Compound & Space group & System & Functional & Remark & Result & experimental value \\
\hline
Zr₆RuC (zirconium ruthenium carbide) & P1̄ & - & MACE-MPA-0 (machine-learned potential) & - & wavenumber of the lowest-lying optical phonon at the Brillouin zone centre (negative if imaginary) 70.39 cm-1 & - \\
Ta4Mo3Ir & Pmmm & - & PBEsol & - & wavenumber of the lowest-lying optical phonon at the Brillouin zone centre (negative if imaginary) 90.17 cm-1 & - \\
MgTiO₃ (magnesium titanium oxide) & P4mm & - & PBEsol & - & wavenumber of the lowest-lying optical phonon at the Brillouin zone centre (negative if imaginary) 85.99 cm-1; ⟨ε∞⟩ 4.233; orientationally averaged refractive index in the long-wavelength limit 2.058; birefringence (ne − no) -0.066 & MgTiO3 (geikielite (hexagonal), R-3): refractive index = 2.19 (mean index) \\
Sr-Au-Ga compound SrAu₃Ga₂ & P6/mmm & - & PBEsol & - & wavenumber of the lowest-lying optical phonon at the Brillouin zone centre (negative if imaginary) 33.06 cm-1 & - \\
vacancy-ordered double perovskite PtCs₂Cl₆ & - & -0.8% strain applied along the [110] axis & PBEsol & - & wavenumber of the lowest-lying optical phonon at the Brillouin zone centre (negative if imaginary) 49.08 cm-1; ⟨ε∞⟩ 3.258; orientationally averaged refractive index in the long-wavelength limit 1.805 & unstrained PtCs2Cl6 (cubic I1_1, Fm-3m): refractive index = 1.757 (at 589 nm) \\
Ag-Ni-Sn compound Ag₅NiSn₂ & R3m & - & PET-OMat-S (machine-learned potential) & - & wavenumber of the lowest-lying optical phonon at the Brillouin zone centre (negative if imaginary) 29.72 cm-1 & - \\
Zn₄BeS₃Se₂ & I4̄m2 & - & PET-MAD-S 1.6 (machine-learned potential) & - & wavenumber of the lowest-lying optical phonon at the Brillouin zone centre (negative if imaginary) 65.85 cm-1 & - \\
InAlO₃ (indium aluminum oxide) & R3c & (0001)-plane biaxial strain: -0.5% & PBEsol & - & wavenumber of the lowest-lying optical phonon at the Brillouin zone centre (negative if imaginary) 145.8 cm-1; ⟨ε∞⟩ 4.236; orientationally averaged refractive index in the long-wavelength limit 2.058; birefringence (ne − no) -0.063 & - \\
AlFeNi₂C (aluminum iron nickel carbide) & P4/mmm & - & PET-OMat-S (machine-learned potential) & - & wavenumber of the lowest-lying optical phonon at the Brillouin zone centre (negative if imaginary) 118.2 cm-1 & - \\
ScAsS₄ & I4̄ & - & HISS+SOC & - & wavenumber of the lowest-lying optical phonon at the Brillouin zone centre (negative if imaginary) 75.76 cm-1 & - \\
GeC & P3m1 & under an applied pressure of 20 GPa & r2SCAN & - & wavenumber of the lowest-lying optical phonon at the Brillouin zone centre (negative if imaginary) 103.5 cm-1 & - \\
Cd₂V₃O₈ (cadmium vanadium oxide) & C2/m & - & PET-OMat-S (machine-learned potential) & - & wavenumber of the lowest-lying optical phonon at the Brillouin zone centre (negative if imaginary) 106.2 cm-1 & - \\
Ga₂NSb & P3m1 & under an applied pressure of 15 GPa & PBEsol & - & wavenumber of the lowest-lying optical phonon at the Brillouin zone centre (negative if imaginary) 31.70 cm-1 & - \\
Eu₂STe & Pmc2₁ & - & PBEsol & - & wavenumber of the lowest-lying optical phonon at the Brillouin zone centre (negative if imaginary) 42.35 cm-1 & - \\
Mn-Co compound MnCo₇ & Im3̄m & - & PET-OMat-S (machine-learned potential) & - & wavenumber of the lowest-lying optical phonon at the Brillouin zone centre (negative if imaginary) -72.48 cm-1 & - \\
Au7Al3 & C2/m & - & EAM (force field) & doubtful: it relaxed to a cell whose proportions differ from the given one's by over 8% & wavenumber of the lowest-lying optical phonon at the Brillouin zone centre (negative if imaginary) 39.89 cm-1 & - \\
CaInAlSe₄ (calcium indium aluminum selenide) & I4̄ & - & SevenNet-0 (machine-learned potential) & doubtful: it relaxed to a cell whose proportions differ from the given one's by over 8% & wavenumber of the lowest-lying optical phonon at the Brillouin zone centre (negative if imaginary) 53.45 cm-1 & - \\
W-Ni compound WNi₃ & P2₁/m & - & MACE-MPA-0 (machine-learned potential) & - & wavenumber of the lowest-lying optical phonon at the Brillouin zone centre (negative if imaginary) 84.22 cm-1 & - \\
SrCuGe₃ (strontium copper germanide) & I4mm & - & r2SCAN & - & wavenumber of the lowest-lying optical phonon at the Brillouin zone centre (negative if imaginary) 98.09 cm-1 & - \\
Al₃Ga₂B₃N₈ & P6̄m2 & - & MACE-MPA-0+D3(BJ) (machine-learned potential) & - & wavenumber of the lowest-lying optical phonon at the Brillouin zone centre (negative if imaginary) -74.93 cm-1 & - \\
Nb-Ni compound NbNi₈ & I4/mmm & - & SevenNet-l3i5 (machine-learned potential) & - & wavenumber of the lowest-lying optical phonon at the Brillouin zone centre (negative if imaginary) 133.9 cm-1 & - \\
Ni2AuAgPb4 & P2/m & - & PBEsol & - & wavenumber of the lowest-lying optical phonon at the Brillouin zone centre (negative if imaginary) 41.22 cm-1 & - \\
Fe₂CoGe (iron cobalt germanide) & P4/mmm & - & HSE03 & doubtful & wavenumber of the lowest-lying optical phonon at the Brillouin zone centre (negative if imaginary) 170.8 cm-1 & - \\
WTaS₄ (tungsten tantalum sulfide) & P6̄m2 & - & r2SCAN+D3(BJ) & - & wavenumber of the lowest-lying optical phonon at the Brillouin zone centre (negative if imaginary) 23.11 cm-1 & - \\
NaAlSe2 & P-3m1 & - & r2SCAN & - & wavenumber of the lowest-lying optical phonon at the Brillouin zone centre (negative if imaginary) 123.2 cm-1 & - \\
Ga₄InPAs₄ & R3m & - & PET-OMAD-S (machine-learned potential) & - & wavenumber of the lowest-lying optical phonon at the Brillouin zone centre (negative if imaginary) 34.40 cm-1 & - \\
Ca₂FeTaO₆ (calcium iron tantalum oxide) & P4/mmm & - & MACE-MPA-0 (machine-learned potential) & - & wavenumber of the lowest-lying optical phonon at the Brillouin zone centre (negative if imaginary) -63.43 cm-1 & - \\
Ca-Cd compound Ca₅Cd & C2/m & - & PBEsol & - & wavenumber of the lowest-lying optical phonon at the Brillouin zone centre (negative if imaginary) 45.42 cm-1 & - \\
SrLi2Ag & Cmcm & - & PET-OMat-S (machine-learned potential) & - & wavenumber of the lowest-lying optical phonon at the Brillouin zone centre (negative if imaginary) 42.41 cm-1 & - \\
RbLiAuBr₄ (rubidium lithium gold bromide) & Pmmm & - & MACE-MPA-0 (machine-learned potential) & - & wavenumber of the lowest-lying optical phonon at the Brillouin zone centre (negative if imaginary) -148.8 cm-1 & - \\
LaKSSe & R3m & - & MACE-MPA-0 (machine-learned potential) & - & wavenumber of the lowest-lying optical phonon at the Brillouin zone centre (negative if imaginary) 82.71 cm-1 & - \\
Ga₅Te₆ (gallium telluride) & C2/m & - & HSE06 & - & wavenumber of the lowest-lying optical phonon at the Brillouin zone centre (negative if imaginary) 45.33 cm-1 & - \\